Computed values

In9Pd2La3 (Immm, No. 71)
functional: r²SCAN
single-crystal elastic constant C44: 41.9 GPa
single-crystal elastic constant C55: 47.6 GPa
single-crystal elastic constant C66: 26.4 GPa

Ga2RhLa (Cmmm, No. 65)
functional: r²SCAN
single-crystal elastic constant C11: 152 GPa
single-crystal elastic constant C12: 54.9 GPa
single-crystal elastic constant C13: 75.5 GPa
single-crystal elastic constant C22: 194 GPa
single-crystal elastic constant C23: 73.3 GPa
single-crystal elastic constant C33: 120 GPa

costibite CoSbS (Pmn21)
functional: r²SCAN
single-crystal elastic constant C44: 106 GPa
single-crystal elastic constant C55: 67.3 GPa
single-crystal elastic constant C66: 95.0 GPa

Pt9CrV2 (P4/mmm, No. 123)
functional: r²SCAN
single-crystal elastic constant C11: 364 GPa
single-crystal elastic constant C12: 195 GPa
single-crystal elastic constant C13: 193 GPa
single-crystal elastic constant C33: 360 GPa
single-crystal elastic constant C44: 129 GPa
single-crystal elastic constant C66: 137 GPa

Sc6RuGa5 (Cmmm)
functional: r²SCAN
single-crystal elastic constant C11: 182 GPa
single-crystal elastic constant C12: 22.7 GPa
single-crystal elastic constant C13: 82.8 GPa
single-crystal elastic constant C22: 187 GPa
single-crystal elastic constant C23: 79.4 GPa
single-crystal elastic constant C33: 125 GPa

ordered FeGa0.25Al0.75 (Pmmm, No. 47)
functional: r²SCAN
single-crystal elastic constant C44: 170 GPa
single-crystal elastic constant C55: 93.7 GPa
single-crystal elastic constant C66: 93.7 GPa

GaPdDy (Pnma, No. 62)
functional: r²SCAN
single-crystal elastic constant C11: 132 GPa
single-crystal elastic constant C12: 68.0 GPa
single-crystal elastic constant C13: 83.9 GPa
single-crystal elastic constant C22: 175 GPa
single-crystal elastic constant C23: 97.0 GPa
single-crystal elastic constant C33: 156 GPa

Mg2V3O8 (C2/m)
functional: r2SCAN+U
single-crystal elastic constant C11: 259 GPa
single-crystal elastic constant C12: 86.7 GPa
single-crystal elastic constant C13: 116 GPa
single-crystal elastic constant C22: 217 GPa
single-crystal elastic constant C23: 106 GPa
single-crystal elastic constant C33: 259 GPa

RbCu2VS4 (Ama2)
functional: r²SCAN
single-crystal elastic constant C11: 43.1 GPa
single-crystal elastic constant C12: 12.3 GPa
single-crystal elastic constant C13: 11.9 GPa
single-crystal elastic constant C22: 33.5 GPa
single-crystal elastic constant C23: 15.1 GPa
single-crystal elastic constant C33: 90.2 GPa

SnAgMg4 (C2/c, No. 15)
functional: r²SCAN
single-crystal elastic constant C11: 72.3 GPa
single-crystal elastic constant C12: 16.0 GPa
single-crystal elastic constant C13: 39.7 GPa
single-crystal elastic constant C22: 73.2 GPa
single-crystal elastic constant C23: 39.8 GPa
single-crystal elastic constant C33: 76.6 GPa

AuZr4Ge (P4/mcc, No. 124)
functional: r²SCAN
single-crystal elastic constant C11: 185 GPa
single-crystal elastic constant C12: 112 GPa
single-crystal elastic constant C13: 86.7 GPa
single-crystal elastic constant C33: 170 GPa
single-crystal elastic constant C44: 72.2 GPa
single-crystal elastic constant C66: 32.4 GPa

Mg2ZnGa2 (Amm2)
functional: r²SCAN
single-crystal elastic constant C44: 20.0 GPa
single-crystal elastic constant C55: 11.5 GPa
single-crystal elastic constant C66: 23.8 GPa

Zr6PtSn (Pm-3)
functional: r²SCAN
single-crystal elastic constant C11: 217 GPa
single-crystal elastic constant C12: 68.7 GPa
single-crystal elastic constant C44: 36.9 GPa

SnZrF6 (P2/c, No. 13)
functional: r2SCAN+rVV10
single-crystal elastic constant C11: 95.9 GPa
single-crystal elastic constant C12: 28.6 GPa
single-crystal elastic constant C13: 58.9 GPa
single-crystal elastic constant C22: 42.3 GPa
single-crystal elastic constant C23: 30.2 GPa
single-crystal elastic constant C33: 170 GPa

TlNaF4 (P3121, No. 152)
functional: r²SCAN
single-crystal elastic constant C11: 101 GPa
single-crystal elastic constant C12: 45.5 GPa
single-crystal elastic constant C13: 54.3 GPa
single-crystal elastic constant C33: 84.7 GPa
single-crystal elastic constant C44: 36.6 GPa
single-crystal elastic constant C14: -11.2 GPa

AlCa4Si3 (Pmm2, No. 25)
functional: r²SCAN
single-crystal elastic constant C44: 33.3 GPa
single-crystal elastic constant C55: 39.7 GPa
single-crystal elastic constant C66: 48.1 GPa

PdIrSb (P21/m, No. 11)
functional: r²SCAN
single-crystal elastic constant C46: 0.1 GPa

C8H22I6N2 (P-1, No. 2)
functional: r2SCAN+rVV10
single-crystal elastic constant C11: 24.0 GPa
single-crystal elastic constant C12: 7.8 GPa
single-crystal elastic constant C13: 19.8 GPa
single-crystal elastic constant C22: 17.5 GPa
single-crystal elastic constant C23: 6.1 GPa
single-crystal elastic constant C33: 25.2 GPa

ScYC (P21/m, No. 11)
functional: r2SCAN+rVV10
single-crystal elastic constant C11: 177 GPa
single-crystal elastic constant C12: 50.5 GPa
single-crystal elastic constant C13: 22.0 GPa
single-crystal elastic constant C22: 177 GPa
single-crystal elastic constant C23: 17.9 GPa
single-crystal elastic constant C33: 123 GPa

Li2U3O20P4 (P-1, No. 2)
functional: r²SCAN
single-crystal elastic constant C44: 25.5 GPa
single-crystal elastic constant C55: 46.9 GPa
single-crystal elastic constant C66: 24.6 GPa
single-crystal elastic constant C14: -1.0 GPa
single-crystal elastic constant C15: -0.4 GPa
single-crystal elastic constant C16: 5.0 GPa

Eu2O2(SO4) (C2/c)
functional: r²SCAN
single-crystal elastic constant C44: 67.5 GPa
single-crystal elastic constant C55: 45.5 GPa
single-crystal elastic constant C66: 38.2 GPa
single-crystal elastic constant C15: -11.2 GPa
single-crystal elastic constant C25: 9.6 GPa
single-crystal elastic constant C35: 4.3 GPa

Co6Mn5Si (Immm, No. 71)
functional: r²SCAN
single-crystal elastic constant C44: 164 GPa
single-crystal elastic constant C55: 87.7 GPa
single-crystal elastic constant C66: 166 GPa

In4Au5Ge (P1, No. 1)
functional: r²SCAN
single-crystal elastic constant C45: -0.3 GPa
single-crystal elastic constant C46: -3.5 GPa
single-crystal elastic constant C56: 3.2 GPa

Ti4Ba3O9 (C2, No. 5)
functional: r2SCAN+U
single-crystal elastic constant C44: 39.4 GPa
single-crystal elastic constant C55: 50.1 GPa
single-crystal elastic constant C66: 74.5 GPa
single-crystal elastic constant C15: 10.9 GPa
single-crystal elastic constant C25: -11.5 GPa
single-crystal elastic constant C35: -4.3 GPa